Calculated properties

Ru at the Σ5(001) twist GB in fcc Rh, substituting for Rh, 1.38 solute atoms per nm² | DFT (r2SCAN) | nearest-neighbour Ru–Rh spacing (minimum) 2.61 Å | ruthenium solute charge by Bader partitioning 0.25 e | change in grain boundary normal expansion with respect to the clean boundary -0.01 Å